Task: estimate the r2SCAN result for monoclinic MgNi18In4SnN6 [C2/m, monoclinic].
Answer: formation energy per atom -0.14 eV atom⁻¹

Task: estimate the r2SCAN result for orthorhombic LiAu2 [Cmcm, orthorhombic].
Answer: density 13.77 g/cm3, E_hull (compound itself excluded from the hull) 1 meV per atom, atomization energy per atom 3.23 eV atom⁻¹ and Fermi-level density of states 0.21 per eV per atom

Task: estimate the G0W0 with spin-orbit coupling result for rhombohedral MgHfSi2Te6 [R3, rhombohedral].
Answer: theoretical electronic band gap 1.78 eV

Task: estimate the r2SCAN+U+rVV10 result for VO[BO2F(OH)] [P-1].
Answer: magnetic moment per atom 0.00 μB/atom

Task: estimate the r2SCAN result for rhombohedral EuSn(BO3)2 [R-3, rhombohedral].
Answer: volume 11.9 Å³/atom

Q: What does r2SCAN give for monoclinic CoNi8Ga3 [C2/m, monoclinic]?
A: The K0 is 198 GPa.

Task: estimate the r2SCAN+rVV10 result for tetragonal LiLa4Te5 [I4, tetragonal].
Answer: formation energy per atom -1.75 eV atom⁻¹

Task: estimate the r2SCAN result for tetragonal Mn9Al [P4/nmm, tetragonal] (element: Al).
Answer: specific surface energy of the easiest face in its most favourable termination 1.20 J/m^2, work function ϕ of the energetically favoured termination of the easiest-to-form crystal face 3.84 eV and aluminum share of the lowest-energy facet viewed down the surface normal 82 %